Calculated properties

According to r2SCAN+rVV10, a-In–Ag–Te (18 at.% In, 14 at.% Ag and 68 at.% Te) (remark: a learned potential made the glass; this method failed its lab check; its conductivities tend to be low) has an AF thermal conductivity at 600 K of 0.147 W/mK.
At the r2SCAN+rVV10 level, a-Si:H (42 at.% H, ρ = 1.776 g/cm³) (remark: a learned potential made the glass; this method failed its lab check; its conductivities tend to be low) shows an AF thermal conductivity at 600 K of 0.481 W/mK.
According to r2SCAN+rVV10, amorphous silicon (ρ = 2.378 g/cm³) (remark: a learned potential made the glass; this method failed its lab check; its conductivities tend to be low) has an AF thermal conductivity at 100 K of 0.542 W/mK, an AF thermal conductivity at 150 K of 0.724 W/mK, an AF thermal conductivity at 200 K of 0.826 W/mK, an AF thermal conductivity at 250 K of 0.887 W/mK, an AF thermal conductivity at 400 K of 0.966 W/mK and an AF thermal conductivity at 500 K of 0.986 W/mK.
At the r2SCAN+rVV10 level, a-HfNbWZrOx (Hf:Nb:W:Zr = 31:25:23:21) (remark: a learned potential made the glass; the cells have voids; this method failed its lab check; its conductivities tend to be low) shows an AF thermal conductivity at 100 K of 0.329 W/mK, an AF thermal conductivity at 150 K of 0.445 W/mK, an AF thermal conductivity at 200 K of 0.532 W/mK, an AF thermal conductivity at 250 K of 0.597 W/mK, an AF thermal conductivity at 400 K of 0.710 W/mK and an AF thermal conductivity at 500 K of 0.748 W/mK.
According to r2SCAN+rVV10, a-Si-Sr-O-N (cation ratio Si:Sr = 84:16, N/(N+O) = 0.73) (remark: a learned potential made the glass; this method failed its lab check; its conductivities tend to be low) has an AF thermal conductivity at 600 K of 1.20 W/mK.
According to r2SCAN+rVV10, a-ZrAlLaTiOx (Zr:Al:La:Ti = 36:26:26:12) (remark: a learned potential made the glass; this method failed its lab check; its conductivities tend to be low) has an AF thermal conductivity at 100 K of 0.420 W/mK, an AF thermal conductivity at 150 K of 0.597 W/mK, an AF thermal conductivity at 200 K of 0.727 W/mK, an AF thermal conductivity at 250 K of 0.820 W/mK, an AF thermal conductivity at 400 K of 0.971 W/mK and an AF thermal conductivity at 500 K of 1.02 W/mK.
At the r2SCAN+rVV10 level, a-SiLaAlOx (Si:La:Al = 67:20:13) (remark: a learned potential made the glass; this method failed its lab check; its conductivities tend to be low) shows an AF thermal conductivity at 600 K of 0.886 W/mK.
At the r2SCAN+rVV10 level, a-LaTiZrSiOx (La:Ti:Zr:Si = 60:25:10:5) (remark: a learned potential made the glass; this method failed its lab check; its conductivities tend to be low) shows an AF thermal conductivity at 600 K of 0.872 W/mK.
At the r2SCAN+rVV10 level, a-As–Sb–Se (43 at.% As, 18 at.% Sb and 39 at.% Se) (remark: a learned potential made the glass; this method failed its lab check; its conductivities tend to be low) shows an AF thermal conductivity at 100 K of 0.143 W/mK, an AF thermal conductivity at 150 K of 0.151 W/mK, an AF thermal conductivity at 200 K of 0.154 W/mK, an AF thermal conductivity at 250 K of 0.156 W/mK, an AF thermal conductivity at 400 K of 0.158 W/mK and an AF thermal conductivity at 500 K of 0.159 W/mK.
At the r2SCAN+rVV10 level, a-In₂O₃-SnO₂-ZnO (16.7 mol% ZnO and 14.1 mol% SnO₂, balance In₂O₃) (remark: a learned potential made the glass; this method failed its lab check; its conductivities tend to be low) shows an AF thermal conductivity at 600 K of 0.903 W/mK.
According to r2SCAN+rVV10, amorphous Ge49Sb18Se33 (remark: a learned potential made the glass; this method failed its lab check; its conductivities tend to be low) has an AF thermal conductivity at 600 K of 0.206 W/mK.
According to r2SCAN+rVV10, amorphous germanium aluminum lanthanum oxide (Al/(Ge+Al+La) = 0.1, La/(Ge+Al+La) = 0.05) (remark: a learned potential made the glass; this method failed its lab check; its conductivities tend to be low) has an AF thermal conductivity at 600 K of 0.686 W/mK.